Within the study of a defect in DD-RSH-CAM (on r²SCAN's structures), v_N in monoclinic LiBe4AlN4 in C2/m, monoclinic is found to have a DD-RSH-CAM donor ionisation energy E_CBM − ED of the anion vacancy of 1.41 eV, a DD-RSH-CAM acceptor transition level of the defect relative to the valence band maximum of 4.85 eV and a DD-RSH-CAM energy separation between the deepest defect level and the nearer of the VBM and CBM of 1.78 eV.
Within r²SCAN+rVV10, orthorhombic La4C2F5 in Immm, orthorhombic is found to have a density of 5.56 g/cm3, an E_coh of 6.15 eV/atom and a density of states at the Fermi level of 0.221 per eV per atom.